When a Ga atom (bonded to 5 O; 3.97 Å from the defect) at interstitial H (charge -1; as H on metal; nearest metals Zn at 1.7 Å, Zn at 1.8 Å, In at 3.0 Å, Ga at 3.0 Å and In at 3.2 Å) in amorphous indium gallium zinc oxide with an atomic ratio of In:Ga:Zn = 2:1:2 is calculated with DFT (r2SCAN) (remark: not checked against measurements; a learned potential made the glass; usually not the lowest form at this charge; without the cell's charged background, about 0.2 eV higher per unit of positive charge; with the core hole its sign may differ), the initial-state ΔBE(Ga 1s) vs. the Ga mean in the defect-free film is -0.18 eV and the initial-state Ga 1s core-level shift (CLS) from the same atom's binding energy in the pristine structure is -0.03 eV.
We ran r2SCAN on r2SCAN+rVV10 geometries on intact adsorbed Sn(NMe2)4 on pristine TiN (100) facet (coverage 0.86 × 10¹⁴ cm⁻²) (remark: at best metastable, as a reacted form is lower) and found that its work function after adsorption is 2.25 eV.
We ran r2SCAN with a full core hole on an O atom (neighbours Zn at 1.96 Å (which has 4 O), Zn at 1.97 Å (3 O), Zn at 2.05 Å (4 O), Zn at 2.09 Å (4 O); 2.95 Å from the defect) at an O vacancy (charge 0; the missing O was bonded to 2 Ga and 1 Zn; nearest metals Ga at 1.6 Å, Ga at 1.8 Å, Zn at 2.5 Å, Zn at 3.0 Å and Zn at 3.4 Å) in amorphous oxide of Ga and Zn in the atomic ratio 1:5 (broadening = 1 eV, energy calibrated to expt. ZnO peak) (remark: not checked against measurements; a learned potential made the glass) and found that its O K-edge XAS peak cross-section (1st of 3 peaks) is 1.16 Mb, its absolute height of the 2nd of 3 peaks in the oxygen K-edge absorption spectrum is 0.52 Mb and its photoabsorption cross-section σ at the 3rd of 3 O K-edge peaks is 0.55 Mb.
We ran DD-r2SCAN on Al on Ge's site next to S on Ge's site in diamond-cubic Ge (space group Fd-3m) (net spin 1 μB at charge 0 and 0 μB at charge -1) (remark: it has rearranged away from the named sites; one vibration describes it poorly; such values missed their lab check) and found that its 1D effective phonon energy ħΩ, charge 0, 0/-1 CCD is 12 meV, its Huang–Rhys factor S for relaxation in charge state -1 from the geometry of charge state 0 is 15 and its 1D effective phonon energy ħΩ, charge -1, 0/-1 CCD is 13 meV.
We ran DFT-PBEsol on interstitial Be in Si2N2O (space group Cmc21) (in the lowest form on its migration path) (remark: a rival form or path lies close; not checked against measurements) and found that its relaxation volume ΔV_rel of the +2 charge state, Fermi energy at the valence band edge is -5.3 Å³ and its Ω_rel for q = +2 with EF at the conduction-band minimum is 15.5 Å³.
We ran r2SCAN on HSE06 geometries on Au on Si's site next to interstitial Cr in diamond cubic Si (space group Fd-3m) (charge +1, spin 1, about C3v symmetry, nucleus: Au with 4 Si at 2.36 to 2.49 Å and 1 Cr at 2.59 Å, part of the defect, 2.59 Å from the atom with the most spin) (remark: may be spin-contaminated) and found that its Voronoi atomic spin population ρ is -0.273 electrons.
When the band of the torsion of OH bonded to Si (one mode per cell) at the reacting site before the step Zn-O-H* + HfCl4 → Zn-O-HfCl3* + HCl (earlier: ZnMe2 binds at O-H and loses Me as CH4, then H2O replaces the grafted group's Me with OH, releasing CH4) on α-cristobalite SiO2(101) surface with 4.9 single silanol groups per nm² (lateral cell size 1.6 nm²) is calculated with DFT-PBEsol (remark: not checked against measurements; rough, from few k-points), the total in-plane IR intensity per cell (both components added) is 190 km/mol.
We ran DD-r2SCAN on Rh on the In site in bixbyite indium(III) oxide (at the In site with 6 O neighbors (average distance 2.18 Å), spin moment 2 μB in the +2 charge state and 1 μB in the +1 charge state) (remark: such values missed their lab check) and found that its FWHM at 0 K of the luminescence from electron capture by a centre of charge +2 is 0.49 eV.
When the reaction Al(CH3CH(CH2)CH3)3* → Al(CH3CH(CH2)CH3)2* + CH3CH(CH2)CH3* on Al-terminated θ-CuAl2(001) precovered with 7.1 Cl per nm² (simulation cell of 1.83 nm² in the surface plane) is calculated with optB88-vdW//rev-vdW-DF2 (remark: the same calculation in rev-vdW-DF2 missed its lab check on clean surfaces' barriers; the surface itself rearranges; it may split as it lands; the layer rearranges into a higher form than its reference, and a lower one may exist), the forward activation barrier from the adsorbed reactant is 1.08 eV.
We ran DD-r2SCAN on Ca on the Hf site adjacent to N on the O site in baddeleyite-type hafnia (lowest-energy configuration for each charge state) (remark: not checked against measurements) and found that its relaxation volume of the defect with charge 0 is 6.9 Å³.
When an isolated 0.71 nm thick (110) slab of zirconium trialuminide (Al3Zr) (space group I4/mmm) (D0_23, 5-layer slab, both surfaces Al-terminated, T = 300 K, transport along [1-1-1]) is calculated with DFT (r2SCAN) (remark: not checked against measurements), the ballistic Landauer conductance per width is 4.38 G₀/nm, the ballistic conductance per unit area is 0.480 ×10¹⁵ S/m², the ballistic conductance per unit area relative to bulk is 1.53 and the σ/σ_bulk in the constant relaxation time approximation with τ = τ_bulk is 1.29.
When [Cd(C3H4N2)(H2O)5]²⁺ + C3H4N2 ⇌ [Cd(C3H4N2)2(H2O)4]²⁺ + H2O in water (ligand, in any protonation state: pyrazole) is calculated with ωB97M-V/C-PCM//B3LYP-D4 with no outer waters (remark: the same calculation in ωB97M-V/SMD missed its lab check), the log10 of the complex formation constant at 25 °C is 2.9.
We ran PBE0-D3(BJ)/SMD//B3LYP-D4 on the aqueous oxidation of the Si-Si bond of Si(OSiH3)(SiH3)(OH)-SiH3 (a cluster model of silicon with oxygen) by peracetic acid (3 further explicit waters, etchant at 1 mol/L, a second alternative to the lowest path found, one-step oxidation) (remark: this method missed its lab check) and found that its ΔG‡ at 25 °C (maximum rise in G from the reactants or any prior minimum) is 75.5 kJ mol⁻¹.
We ran r2SCAN ΔSCF on r2SCAN+rVV10 geometries on a C atom (in a molecule with no bond to the surface; bonded to 3 H and O) of intact adsorbed Hf(MeCp)2Me(OMe) on hydroxylated alpha-phase Al2O3 (0001) with 15.3 × 10¹⁴ bridging OH groups per cm² (coverage 0.73 × 10¹⁴ cm⁻²) (remark: not checked against measurements) and found that its core-level C 1s binding-energy shift (relative to C bonded to 3 H and O in gaseous Hf(MeCp)2Me(OMe)) is -1.13 eV, its initial-state part of the C 1s shift (relative to C bonded to 3 H and O in gaseous Hf(MeCp)2Me(OMe)) is -0.24 eV and its final-state (screening) part of the C 1s shift (relative to C bonded to 3 H and O in gaseous Hf(MeCp)2Me(OMe)) is -0.89 eV.
We ran r2SCAN on r2SCAN+rVV10 geometries on an O atom (bonded to H and C; donating an H bond to O) of intact adsorbed EtCOOH on hydroxylated monoclinic ZrO2(-111) surface (4.5 bridging OH/nm²) (coverage 0.75 × 10¹⁴ cm⁻²) (remark: at best metastable, as a reacted form is lower; a bond of the surface opens) and found that its ground-state q_Bader(O) is -1.25 e, its net Bader charge of the core-ionized oxygen atom, core-hole charge included is -0.71 e and its adsorbate's uptake of Bader electrons in response to core ionisation (overstates the charge transfer) is 0.17.
When (100) cleavage with Y replacing Cu atoms at the fracture plane in copper (Cu) (space group Fm-3m) (Y areal density 3.92 nm⁻², i.e. 1 per 4 in-plane primitive cells, uncharged cell, interlayer spacing 1.79 Å at the cut) is calculated with DFT (r2SCAN), the cohesive stress at a rigid separation of 0.25 Å is 14.3 GPa, the cohesive stress at a rigid separation of 0.45 Å is 18.5 GPa, the cohesive stress at a rigid separation of 0.61 Å is 19.1 GPa, the cohesive stress at a rigid separation of 0.65 Å is 19.3 GPa, the cohesive stress at a rigid separation of 0.9 Å is 17.6 GPa and the cohesive stress at a rigid separation of 1.4 Å is 11.4 GPa.
When the bond-breaking step that turns adsorbed HCN into adsorbed CH plus nitrogen adatom on Si/Ti-terminated Ti5Si3(0001) is calculated with harmonic transition-state theory on RPBE//rev-vdW-DF2 (remark: the program warned about an electronic state), the log10(kf/s⁻¹) at 200 °C is -3.2, the log10(kf/s⁻¹) at 300 °C is -0.3, the log10(kf/s⁻¹) at 400 °C is 1.8 and the log10 of the reactive sticking coefficient at 300 °C is 0.0.
When the gas-phase dissociative ionization e⁻ + B(SMe)3 → B(SMe)2 + SMe⁺ (rearranged) + 2 e⁻ is calculated with CCSD(T)//ωB97X-D3(BJ) (remark: not checked against measurements), the thermochemical onset at 0 K is 12.11 eV.
We ran DFT-PBEsol on a single Y adatom on Rh(110) and found that its nearest Rh neighbor distance at the minimum-energy binding site is 2.72 Å, its vertical distance above the outermost atom of the clean surface, at the minimum-energy site is 1.51 Å, its QTAIM (Bader) charge at the minimum-energy site is 1.43 e and its size of the adatom's Hirshfeld spin moment at its lowest-energy binding site is 0.00 μ_B.
We ran DFT (r2SCAN) on a Ga dangling bond (backed by three N) with the Ga replaced by Si, near the interface of Si3N4 on the polar faces of Al0.25Ga0.75N (depth 0.6 Å in Al0.25Ga0.75N from interface 1 between metal-polar (0001) Al0.25Ga0.75N and Si3N4) (remark: one site in one model; the same calculation in HSE06 missed its lab check) and found that its thermodynamic charge-state transition energy (+1/0) from the valence band top of Al0.25Ga0.75N is 1.97 eV.
When an O atom (of a hydroxyl; neighbours In at 2.22 Å (which has 5 O), In at 2.26 Å (5 O), In at 2.27 Å (6 O); H at 1.002 Å; 1.0 Å from the defect) at interstitial H (charge +1; as a hydroxyl; nearest metals In at 2.5 Å, In at 2.6 Å, In at 2.7 Å, In at 2.8 Å and Zn at 2.9 Å) in amorphous oxide of In and Zn in the atomic ratio 5:1 (broadening = 1 eV, energy calibrated to expt. ZnO peak) is calculated with LAK with a full core hole on r2SCAN geometries (remark: such values missed their lab check; a learned potential made the glass), the O K-edge onset energy (σ = 0.25 Mb) is 532.87 eV, the centroid energy of the O K-edge absorption spectrum between 528 and 548 eV is 539.48 eV, the position of the 1st of 4 absorption peaks at the O K edge is 534.8 eV, the position of the 2nd of 4 oxygen K-edge absorption peaks is 539.3 eV, the hν at O K-edge XAS peak 3 of 4 is 542.0 eV and the O K-edge XAS peak position (4th of 4 peaks) is 546.8 eV.
When one Fe atom on a free-standing 1H-MoSe2 sheet with a MoSe3 vacancy complex cut from the top side, three Se neighbours of the missing Mo being absent is calculated with HSE06+rVV10 on r2SCAN+rVV10 geometries (remark: the same calculation in r2SCAN+rVV10 missed its lab check), the Eb at the lowest-energy site, relative to the free atom (positive = bound) is 4.24 eV, the saddle-point energy for permeation relative to the free atom is -4.12 eV, the most favourable site energy, adatom on the perfect sheet taken as zero is -3.50 eV and the energy of the penetration transition state referenced to the adatom on the pristine sheet is -3.39 eV.
When an O vacancy close to the SiO2/Si0.5Ge0.5(001) interface, with unstrained Si0.5Ge0.5 (0.1 Å into the Si0.5Ge0.5 from interface 1, total charge 0, reaction: Si-Si + H2 → Si-H + H-Si) is calculated with HISS (remark: one path at one site in one model; not checked against measurements), the energy at the top of the minimum-energy path relative to the unreacted neutral site and isolated H2 is 2.42 eV and the FS energy referenced to the separated reactants, neutral site and gas-phase H2 is 0.41 eV.
When SiF4 on the unpassivated (111) face of bixbyite-phase Y2O3 (coverage 0.52 per nm², reacted: split into SiF3 (on O and Y) and F (on Y), 1 Si-F bond opened) is calculated with rev-vdW-DF2//r2SCAN+rVV10 (remark: not checked against measurements; other products may be lower), the reactive adsorption energy from the gas (negative if exothermic) is -2.76 eV.
We ran TASK on r2SCAN+rVV10 geometries on a ferroelectric Pca2_1 Hf0.5Zr0.5O2(001) film sandwiched between Ta-terminated TaN(111) electrodes under short-circuit conditions (8 cation planes thick, ordered alloy, rock-salt TaN strained to fit the film, abrupt single-domain model, polarization counted from cubic fluorite, with 1/2 O added for each outermost cation at its top interface) (remark: not checked against measurements; an electrode reconstructed; such voltages were far off in lab checks, mostly with the wrong sign) and found that its built-in potential at zero displacement field (top minus bottom electron barrier) is -0.49 V.
When WZ Al0.75Y0.25N(0001) between (0001)-oriented cobalt plates with no voltage across them (8 cation layers thick, ordered alloy with zigzag minority-cation chains, hcp Co strained to match the film, single domain, abrupt interfaces) is calculated with RPBE on r2SCAN+rVV10 geometries (remark: not checked against measurements), the out-of-plane E-field in the film (negative if depolarizing) is 1.4 MV/cm.
We ran ωB97M-V without VV10//ωB97X-D3(BJ) on gaseous YH(OiPr)2 (name: hydridodiisopropoxoyttrium) and found that its magnitude of the dipole moment is 2.80 D.
We ran LAK ΔSCF on r2SCAN geometries on a W atom (bonded to 1 O at 2.31 Å and 8 W at 2.67 to 3.33 Å; 2.7 Å from the defect's centre; 0.3 Å outside the electrode's outer plane) at Si on Hf's site (2.8 Å into the monoclinic HfO2(010) from the electrode's outer plane) in a stack of monoclinic-phase HfO2(010) between two W(110) electrodes (remark: atoms' shifts narrowly missed their lab check; one small model of the interface; includes a wider rearrangement of the stack; atoms move off their sites) and found that its W 4f7/2 core-electron binding energy (CEBE) from the Fermi level, with one-line calibration to experiment is 31.30 eV and its W 4f XPS chemical shift from the mean line of the electrode interior in the defect-free stack is 0.23 eV.
When Li on Al's site next to S on N's site in wurtzite AlN (space group P63mc) (charge +2, spin 3/2, about C3v symmetry, nucleus: N with 4 Al at 1.85 to 1.90 Å, 2.95 Å from the atom with the most spin, mean of 6 alike) is calculated with PBEsol on HSE06 geometries (remark: the ground state is unsure), the isotropic hyperfine parameter A_iso of ¹⁴N is 0.15 MHz, the ¹⁴N dipolar HFCC A_dip (A∥ = A_iso + 2A_dip) is 0.51 MHz, the ¹⁴N nuclear quadrupole coupling constant is -0.05 MHz and the Voronoi atomic spin population ρ is 0.027 electrons.
When a C dangling bond (backed by three Si) near the interface of SiO2 on the polar faces of 4H-SiC (model 4) (0.7 Å into the 4H-SiC from interface 2, the C face, (000-1), of 4H-SiC against SiO2, total charge 0, reaction: C• + H2 → C-H + H) is calculated with LC-ωPBE (remark: one path at one site in one model; the same calculation in HSE06 missed its lab check), the energy of the reaction-path starting point relative to the neutral dangling bond and H2 at infinite separation is 0.08 eV, the TS energy referenced to the separated reactants, neutral dangling bond and gas-phase H2 is 0.55 eV, the final-state energy relative to the isolated neutral dangling bond and gas-phase H2 is 0.04 eV and the reaction energy for infinitely separated reactants and products is -0.02 eV.
We ran ωB97X-D3(BJ) on the product complex of the gas-phase abstraction Al(N(CH3)2)3 + NH2 → Al(CH3NCH2)(N(CH3)2)2 + NH3 (doublet state) and found that its r_C–H (bond cleaved in the reaction) is 2.39 Å, its C-H MBO (bond broken on reaction) is 0.11, its N–H distance (bond formed in the reaction) is 1.02 Å and its N–H Mayer BO (bond made in the reaction) is 0.91.
When the band of the rock of NH2 bonded to Ga (2 modes per cell) at the reacting site before the step N-H* + SiMe3(NMe2) → N-SiMe3* + HNMe2 on GaN(10-10), with one NH2 on each top Ga and one H on each top N (1.0 nm² cell) is calculated with DFT-PBEsol (remark: not checked against measurements; rough, from few k-points), the total in-plane IR intensity per cell (both components added) is 160 km/mol.